Compound & Symmetry & System & Method & Remark & Energy difference ΔE with respect to the Cm arrangement having 61% dissimilar-atom pairs [meV atom⁻¹] \\
\hline
InGaAs2 & Cm & Cm order with 44% unlike pairs & DFT (LDA) & doubtful: it includes the strain energy of another functional's geometry & 8.130 \\
Al2AsSb & Cm & Cm order with 44% unlike pairs & DFT (r2SCAN) & doubtful: it includes the strain energy of another functional's geometry & 9.924 \\
CdZnO2 & Cm & Cm order with 44% unlike pairs & PET-OMAD-S (machine-learned potential) & - & 22.12 \\